crystal  system  method  remark  lower bound on the base-10 logarithm of the uptake rate on Mo(110) relative to Si3N4 at 150 °C  lower bound on the base-10 logarithm of the uptake rate on Mo(110) relative to Si3N4 at 250 °C  lower bound on the base-10 logarithm of the uptake rate on Mo(110) relative to Si3N4 at 350 °C  upper limit of log10(R_Mo(110)/R_Si3N4) for uptake at 150 °C  upper limit of log10(R_Mo(110)/R_Si3N4) for uptake at 250 °C  upper limit of log10(R_Mo(110)/R_Si3N4) for uptake at 350 °C
bare Mo(110) versus amorphous Si3N4 with 4.3 NH2 and 4.3 NH per nm²  initial uptake of Mo(C6H6)2 after the inhibitor acetylacetone (enol) (100 Pa; a full layer wherever it stays), precursor at 10 Pa  transition-state theory on r2SCAN+rVV10 (no better than guessing on published processes)  this method missed its lab check on sticking probabilities; first steps on ideal surfaces, not a film's selectivity; one patch of a glass that a learned potential made; the limits are for a further step that takes 1 s or no time; the slab has a lower form; this approach missed its lab check on selectivity; uptake on Mo(110) is rough; uptake on Si3N4 may be too low  -6.8  -4.7  -3.3  -3.2  -1.9  -1.1